Computed values

Compound, Symmetry, System, Method, Workfunction [eV]
NiZr3Si3(20-1) slab, C2/m, spin polarisation off, DFT (r2SCAN), 3.1
PtLa2(101) slab, Pnma, -, DFT (r2SCAN), 2.6
Zn2Ni2Ge(01-12) slab, P-3m1, spin polarisation off, DFT (r2SCAN), 4.5
Y2OsIr3, R-3m, (01-12) surface, DFT (r2SCAN), 3.9
SrB3C3, Pm-3n, (321) surface, DFT (r2SCAN), 4.1
Mo2W2Ta(103) slab, P4/nmm, -, DFT (r2SCAN), 4.3
Au2W2C(0001) slab, R-3m, -, DFT (r2SCAN), 4.9
Ca2Cu2Ga, Immm, (100) surface, DFT (PBEsol), 2.2